Calculated properties

Crystal; System; Functional; Remark; Result
(101) surface of α-cristobalite SiO2 with a single-silanol density of 4.9 nm⁻²; "N atom (in C12H34HfN4; bonded to H, 2 C and Hf; donating an H bond to O; N-C 1.48 to 1.49 Å, N-Hf 2.41 Å) of reacted Hf(NEtMe)4 (turned into C12H34HfN4 (with H2 from the slab, on O)), θ = 0.61 nm⁻²"; r2SCAN ΔSCF on r2SCAN+rVV10 geometries; "its lab check passed, but had no case like this; other products may be lower"; core-level N 1s binding energy (from the vacuum level of the adsorbate-free surface, calibrated to one measured line) 405.72 eV
beta-Si3N4 (0001) (clean surface); "surface N atom (bonded to 3 Si, and to Hf of the adsorbate; 1.7 Å below the adsorbate-free surface's top heavy atom; one of 6 alike) beside the adsorbed product of the step HfCl3* → HfCl2* + Cl* (earlier: HfCl4 dissociates at its bond to Cl), θ = 0.67 nm⁻²"; PBEsol ΔSCF on r2SCAN+rVV10 geometries; "its lab check passed, but had no case like this; the surface is metastable, as it has a lower form; the product may have lower forms"; "core-level N 1s binding energy (from the vacuum level of the adsorbate-free surface, calibrated to one measured line) 403.16 eV; core-level N 1s binding-energy shift (relative to the substrate's own line) 0.35 eV"
hydroxylated monoclinic HfO2 (-111) facet with 2.3 terminal OH and 2.3 μ-OH groups per nm²; N atom (bonded to 3 F, and to Hf of the surface) of intact adsorbed NF3, θ = 0.76 nm⁻²; PBEsol ΔSCF on r2SCAN+rVV10 geometries; "its lab check passed, but had no case like this; at best metastable, as a reacted form is lower; less sure, as electrons probably drifted into a level that the hole pulls down"; core-level N 1s binding energy (from the vacuum level of the adsorbate-free surface, calibrated to one measured line) 412.24 eV